{"formula": "Ba2LuRuO6", "sg": "Fm-3m", "case": "transition: Néel", "xc": "HSE06 fit to orders", "Curie-Weiss temperature by the fit to orders in HSE06 [K]": -184}